When YSeF (P-6m2) is calculated with SevenNet-0 (machine-learned potential), the compression modulus is 79 GPa.

When Ca6Mg5Al (Immm) is calculated with PBEsol, the compression modulus is 29 GPa.

When LaCrF6 (Fm-3m) is calculated with MACE-MPA-0 (machine-learned potential), the compression modulus is 72 GPa.

When In3Ga3P4Sb2 (Cm, no. 8) is calculated with MACE-MPA-0 (machine-learned potential), the compression modulus is 59 GPa.